Calculated properties

In$_3$Ga$_4$P$_4$As$_3$ [R3m] by PET-MAD-S 1.6 (machine-learned potential) → min. optical phonon freq. at Γ (imag. as negative) 30.33 cm^-1
MoN$_2$ (molybdenum dinitride) [P$\bar{6}$m2], +2.25% equibiaxial strain in (0001), other strain components zero by M11 → computed E$_g$ 4.86 eV
NiO (nickel oxide) [Fm$\bar{3}$m] by LDA (remark: not the ground state) → D(E) averaged from about 0.4 eV below to about 0.4 eV above E$_F$ 0.943 states/eV per atom, maximum spin magnetic moment on a single atom 0.000 Bohr magnetons; vs lab value: ordered moment 1.81 μB (single crystal, for Ni, spin moment gS, neutron diffraction)
TaZrWMo intermetallic [F$\bar{4}$3m] by LDA → D(E) averaged from about 0.2 eV below to about 0.2 eV above E$_F$ 1.081 states/eV per atom, Fermi-surface average of v$_F$ 5.685 10⁵ m/s
Y$_3$Au$_3$Ag$_3$Al$_2$Ga [Imm2] by HSE06 → V/N 19.7 Å³ per atom
ordered Sc$_{0.5}$In$_{0.25}$Al$_{0.25}$N [Cmmm] by r2SCAN (remark: doubtful) → CBM effective mass 0.34 m₀
cesium yttrium bismuth hydride (CsYBiH) [P3m1] by LDA → computed direct band gap 1.886 eV
WPd$_3$In$_2$ intermetallic [P4/mmm] by PET-OMat-S (machine-learned potential) → enthalpy of formation -0.20 eV per atom